First-principles data

## tetragonal GaInBa6O10 in I-42m, tetragonal
WC results
remark: doubtful: it includes the strain energy of another functional's geometry
mixing enthalpy with respect to I4/mcm Ba3GaO5 and I4/mcm Ba3InO5: 8.166 meV per atom